Simulation summary

Crystal, Symmetry, System, Theory, Elastic Debye temperature θ_D [K], expt.
AlCu, R-3m, -, PBEsol, 400.4, -
Tc, Fm-3m, -, PBEsol, 491.6, "Tc (A3, P63/mmc): Debye temperature 411 K"
CaMg2P2, P-3m1, -, PBEsol, 510.3, -
HfNbN2, P-6m2, -, PBEsol, 585.8, -
anti-NiAs-type NbN, -, -, PBEsol, 750.5, NbN (phase not stated): Debye temperature 309 K
Na, P63/mmc, -, LDA, 176.9, "Debye temperature 159 K (hcp, calorimetric, low-temperature limit)"
MgZnSe2, P3m1, -, PBEsol, 246.0, -
ZnGeN2, R-3m, -, PBEsol, 585.6, -
HfZrCN, P3m1, -, r²SCAN, 557.9, -
Mo2CSi, P-6m2, -, PBEsol, 649.0, -
alpha-Sc, -, -, PBEsol, 380.3, "Debye temperature 344 K (calorimetric, about 99.8% purity, specimen I, low-temperature calorimetry)"
wurtzite InN, P63mc, +0.5% uniaxial strain along [0001], PBEsol, 374.2, "unstrained InN (wurtzite, P63mc): Debye temperature 660 K (calorimetric, calorimetry)"
WSiC2, P3m1, -, PBEsol, 531.2, -
TiSi2C3, I-4m2, -, PBEsol, 724.2, -
GaAl2As3, I-4m2, -, PET-OMAD-S (machine-learned potential), 343.5, -
RuIr, P-6m2, -, PBEsol, 442.3, -